First-principles data

compound	space group	method	θD from the mean sound velocity [K]
Ni4ZnCuAl2	Cmmm, no. 65	DFT (PBEsol)	481.6
Ga2CrN3	C2/m, no. 12	PET-OMat-S (machine-learned potential)	707.6
ScAlO3 (scandium aluminate)	P21/m, no. 11	DFT (PBEsol)	677.0
Y2SiTe	P4/mmm	DFT-LDA	306.4
CsKRbIrH6	F-43m, no. 216	PET-OMAD-S+D3(BJ) (machine-learned potential)	227.6
LaCo2Si	R-3m, no. 166	HSE06 hybrid DFT	299.9
NaHfS2	R-3m, no. 166	HSE06 hybrid DFT	333.1
InGaSb2	Cm, no. 8	MACE-MPA-0 (machine-learned potential)	208.4